LaAlO3 (R-3c), Ni migration by the interstitial mechanism, rhombohedral, charge +2 / r2SCAN (remark: At the highest saddle the closed shell isn't the lowest electronic state; If the spin changes on the way, to 2 unpaired electrons, the barrier in r2SCAN could be as low as 2.36 eV; If the spin changes on the way, to 2 unpaired electrons, the barrier in HSE06 could be as low as 2.08 eV) / migration energy (E$_{m}$) parallel to [1 2 $\bar{1}$]: 3.05 eV / upper bound on the 3D migration barrier: 3.15 eV
monoclinic Bi$_{2}$Se$_{3}$ (C2/m) / r2SCAN+rVV10 with HSE06 band edges / depth of the n-type pinning level below E$_{C}$: -0.18 eV
rhombohedral Bi$_{3}$Te$_{4}$ (R$\bar{3}$m), (10$\bar{1}$1)-oriented surface, Te termination above Bi, Te and Bi / r2SCAN+rVV10 / outward relaxation of surface Te atoms relative to the slab center: -0.53 angstrom
Y4Si2O7S3 (I41/amd), O vacancy, site 32i at 0.12 0.11 0.04 / HSE06 (remark: further charges may be stable) / (2+/0) charge transition level above the VBM: 1.68 eV / (2+/0) charge transition level below the CBM: 1.85 eV
monoclinic HNaO$_{4}$Se (P2$_{1}$/c), (0 1 1)-oriented surface, O termination above O and O, from the bulk band edges / r2SCAN / CBM depth below vacuum: 3.68 eV
NiVF6 (P-1), neutral F vacancy, site 2i at 0.48 0.38 0.25, F-rich / r2SCAN+U / change in net magnetisation: 1 Bohr magnetons
YPtGe (Pnma), (100) surface, ending in 2 Y over Ge / r2SCAN / work function Φ: 3.23 eV
SrBi2As2 (R-3m) / r2SCAN+rVV10 / exfoliation energy per unit area: 47.2 meV/Å^2 / exfoliation energy E$_{exf}$: 172 meV atom⁻¹ / single-layer electronic density of states at the Fermi energy: 0.65 per eV per atom / monolayer WF: 3.93 eV / layer thickness z$_{max}$ − z$_{min}$ from atomic coordinates: 6.07 angstrom
wolframite-type MoNiO$_{4}$, neutral Ni vacancy (VNi), Ni-rich / r2SCAN+U / change in net magnetisation: 0.0 Bohr magnetons
rhombohedral Ba$_{2}$PtSi (R3m) / r2SCAN+rVV10 / calculated VBM–CBM gap: 0.00 eV
cubic ordered Mg$_{0.75}$Zn$_{0.25}$O (P$\bar{4}$3m), native O interstitial (O$_{\mathrm{i}}$), under the most favorable growth conditions for the defect / r2SCAN with HSE06 band edges (remark: further charges may be stable) / formation energy ΔE$_{f}$ with the Fermi level at the center of the bandgap: 2.55 eV
rhombohedral O$_{16}$Sr$_{2}$Zr$_{7}$ (R$\bar{3}$), migration of the Sr vacancy, ion charge: 2, path: the easiest / HSE06 on a learned potential's paths / migration barrier: 1.42 eV